Computed values

Task: estimate the OFR2 result for chalcopyrite cadmium silicon diphosphide (-1.5% biaxial strain in the (001) plane).
Answer: V/N 21 Å^3/atom